According to r2SCAN, an O vacancy with added Cl near the interface of nitrided SiO2 on the polar faces of 4H-SiC (0.9 Å into the amorphous SiO2 from interface 1, the Si face, (0001), of 4H-SiC against nitrided SiO2) (remark: one site in one model; shallow levels aren't counted) has a stable charge with the Fermi level at the VBM of 4H-SiC of 1 e and a stable charge with the Fermi level at the CBM of 4H-SiC of 0.00 e.